crystal; case; method; remark; E − Ewz [meV per formula unit]
zinc blende GaN with Ca on 25% of the cation sites and Si on 25% of the cation sites; stress-free, one quasi-random Ga24Ca12Si12N48 cell; r2SCAN; not checked against measurements; 82.6
layered hexagonal (held flat) ZnO with Cd on 25% of the cation sites; stress-free, one quasi-random Zn36Cd12O48 cell; r2SCAN; not checked against measurements; 105.1
sphalerite-structure AlN:(Ca,Ti) with 8.33 at.% Ca and 8.33 at.% Ti relative to all cations; fully relaxed, single Al40Ca4Ti4N48 SQS; HSE06 on r2SCAN+rVV10 geometries; not checked against measurements; 54.8
layered h-AlN (constrained flat) with 25% In on the cation sublattice and the dopants successively filling adjacent c-planes; no applied stress or strain, modeled with an Al36In12N48 cell; r2SCAN; not checked against measurements; 393.2
zinc blende Al0.75Sc0.25N with Y on 16.7% of the cation sites; stress-free, one quasi-random Al28Sc12Y8N48 cell; LDA; not checked against measurements; 123.8
rock salt GaN with Sc on 50% of the cation sites; stress-free, one quasi-random Ga24Sc24N48 cell; r2SCAN+rVV10; this method missed its lab check; 135.0
layered hexagonal (held flat) GaN with Zr on 18.8% of the cation sites and compensating vacancies on 6.25% of the cation sites; stress-free, one quasi-random Ga36Zr9N48 cell; PBEsol; not checked against measurements; 259.5
sphalerite-structure GaN:(Li,Nb) with 12.5 at.% Li and 12.5 at.% Nb relative to all cations; fully relaxed, single Ga36Li6Nb6N48 SQS; r2SCAN; not checked against measurements; -47.8
zinc blende AlN with Sc on 16.7% of the cation sites; stress-free, one quasi-random Al40Sc8N48 cell; r2SCAN+rVV10; not checked against measurements; 43.2
AlN, layered hexagonal, buckling suppressed by constraint, cation-site dopants Mg (16.7%) and Si (16.7%); fully relaxed, single Al32Mg8Si8N48 SQS; PBEsol; not checked against measurements; 203.9
La-substituted Ga0.75Sc0.25N in the layered hexagonal phase, kept flat, with La at 16.7% cation-site occupancy; fully relaxed, single Ga28Sc12La8N48 SQS; r2SCAN+rVV10; not checked against measurements; 216.2
hexagonal GaN (layered, basal planes fixed flat) with 6.25% Be cation-site occupancy and a compensating N-site vacancy fraction of 2.08%; fully relaxed, single Ga45Be3N47 SQS; r2SCAN+rVV10; not checked against measurements; 445.9
magnesium and zirconium co-doped AlN, rocksalt phase, at 25% and 25% of the cation sites, respectively; fully relaxed, single Al24Mg12Zr12N48 SQS; PBEsol; the same calculation in r2SCAN+rVV10 missed its lab check; -17.5
B-doped rocksalt Al0.67Sc0.33N with 2.08% of the cation sites substituted; fully relaxed, single Al31Sc16BN48 SQS; PBEsol; the same calculation in r2SCAN+rVV10 missed its lab check; 38.8
sphalerite-structure GaN:(Zn,Mo) with 12.5 at.% Zn and 4.17 at.% Mo relative to all cations; fully relaxed, single Ga40Zn6Mo2N48 SQS; r2SCAN; not checked against measurements; 5.1
B-substituted Ga0.75Sc0.25N in the layered hexagonal phase, kept flat, with B at 2.08% cation-site occupancy; fully relaxed, single Ga35Sc12BN48 SQS; r2SCAN+rVV10; not checked against measurements; 261.4
Y-doped rocksalt Al0.67Sc0.33N with 8.33% of the cation sites substituted; fully relaxed, single Al28Sc16Y4N48 SQS; r2SCAN+rVV10; this method missed its lab check; 126.3
zinc blende GaN with Sb on 4.17% of the cation sites; stress-free, one quasi-random Ga46Sb2N48 cell; r2SCAN; not checked against measurements; 19.5
sphalerite-structure GaN:(Mg,Si) with 12.5 at.% Mg and 12.5 at.% Si relative to all cations; fully relaxed, single Ga36Mg6Si6N48 SQS; HSE06 on r2SCAN+rVV10 geometries; not checked against measurements; -13.4
sphalerite-structure GaN:La (4.17 at.% of cations); fully relaxed, single Ga46La2N48 SQS; HSE06 on r2SCAN+rVV10 geometries; not checked against measurements; 24.7
Lu-doped rocksalt Ga0.75Sc0.25N with 4.17% of the cation sites substituted; fully relaxed, single Ga34Sc12Lu2N48 SQS; HSE06 on r2SCAN+rVV10 geometries; the same calculation in r2SCAN+rVV10 missed its lab check; 497.7
calcium and titanium co-doped AlN, rocksalt phase, at 25% and 25% of the cation sites, respectively; fully relaxed, single Al24Ca12Ti12N48 SQS; r2SCAN; the same calculation in r2SCAN+rVV10 missed its lab check; 201.3
zinc blende GaN with As on 8.33% of the anion sites; no applied stress or strain, modeled with a Ga48N44As4 cell; r2SCAN; not checked against measurements; 7.8
layered hexagonal (held flat) AlN with B on 16.7% of the cation sites, with the dopants filling whole columns along c; stress-free, Al40B8N48 cell; LDA; not checked against measurements; 325.3
layered hexagonal (held flat) GaN with In on 33.3% of the cation sites; stress-free, one quasi-random Ga32In16N48 cell; r2SCAN; not checked against measurements; 425.4
rock salt Al0.75Sc0.25N with Si on 6.25% of the cation sites and compensating vacancies on 2.08% of the cation sites; stress-free, one quasi-random Al32Sc12Si3N48 cell; r2SCAN+rVV10; this method missed its lab check; 181.4
Y-doped rocksalt Al0.75Sc0.25N with 12.5% of the cation sites substituted; fully relaxed, single Al30Sc12Y6N48 SQS; LDA; the same calculation in r2SCAN+rVV10 missed its lab check; 85.5
GaN, layered hexagonal, buckling suppressed by constraint, cation-site dopants Mg (12.5%) and Hf (12.5%); fully relaxed, single Ga36Mg6Hf6N48 SQS; r2SCAN; not checked against measurements; 285.8
zinc blende AlN with Mg on 16.7% of the cation sites and Zr on 16.7% of the cation sites; stress-free, one quasi-random Al32Mg8Zr8N48 cell; LDA; not checked against measurements; 61.1
sphalerite-structure AlN:(Ca,Ge) with 12.5 at.% Ca and 12.5 at.% Ge relative to all cations; fully relaxed, single Al36Ca6Ge6N48 SQS; LDA; not checked against measurements; 29.4
Gd-substituted AlN in the layered hexagonal phase, kept flat, with Gd at 41.7% cation-site occupancy; fully relaxed, single Al28Gd20N48 SQS; r2SCAN+rVV10; not checked against measurements; 197.9
held-flat layered hexagonal AlN with 6.25% O substituting on the anion sublattice and 2.08% charge-compensating vacancies on the cation sublattice; no applied stress or strain, modeled with an Al47N45O3 cell; LDA; not checked against measurements; 162.2